{"formula": "ordered Si0.75Ge0.25O2", "sg": "C2", "xc": "PET-OMat-S (machine-learned potential)", "ΔE_mix vs. P41212 SiO2 and P41212 GeO2 [meV/atom]": 7.297}
{"formula": "ordered Si0.25Ge0.75O2", "sg": "C2", "xc": "DFT (PBEsol)", "ΔE_mix vs. P41212 SiO2 and P41212 GeO2 [meV/atom]": 7.204}